Calculated properties

PBE0-D3(BJ) predicts that the gas-phase reaction BiMeCl2 → BiCl2 + Me has a Bi-C distance to the leaving ligand in the reactant of 2.228 Å, a total Wiberg-Mayer bond order to the leaving ligand of 0.95, a relaxed force constant of the bond that breaks of 190 N/m, a Bader charge on the leaving ligand in the reactant of -0.26 e and an electronic dissociation energy to unrelaxed fragments of 259 kJ/mol.

PBE0-D3(BJ) gives the gas-phase reaction Bi(nPr)Cl2 → BiCl2 + nPr a Bi-C distance to the leaving ligand in the reactant of 2.249 Å, a total Wiberg-Mayer bond order to the leaving ligand of 0.92, a relaxed force constant of the bond that breaks of 172 N/m, a Bader charge on the leaving ligand in the reactant of -0.22 e and an electronic dissociation energy to unrelaxed fragments of 246 kJ/mol.

PBE0-D3(BJ) gives the gas-phase reaction BiEt2 → BiEt + Et a Bi-C distance to the leaving ligand in the reactant of 2.269 Å, a total Wiberg-Mayer bond order to the leaving ligand of 0.94, a relaxed force constant of the bond that breaks of 168 N/m, a Bader charge on the leaving ligand in the reactant of -0.29 e and an electronic dissociation energy to unrelaxed fragments of 225 kJ/mol.